Calculated properties

Ca₂MnMoO₆ [P2₁/c, monoclinic] | r2SCAN+U | formation energy: -2.7 eV/atom
Be₃GeTe₅ [P1, triclinic] | r2SCAN+rVV10 | formation energy: -0.3 eV/atom